First-principles data

According to DFT (PBEsol), Mg$_8$N$_4$H$_3$F (R-3m, rhombohedral) (remark: doubtful: the cell and its end members may not have kept one structure) has an energy relative to the composition-weighted average of Mg$_2$NF and Mg$_2$NH in their Fd-3m forms of 4.009 meV per atom.